Calculations on Rb3Cd2As2F13 (C2/m) (anion: F) with r2SCAN yield a hydrolysis energy (forming HF) of 0.23 eV per H₂O. Calculations on orthorhombic PbThF₆ (No. 51) with r2SCAN+rVV10 yield a hydrolysis energy (forming HF) of 1.04 eV per H₂O.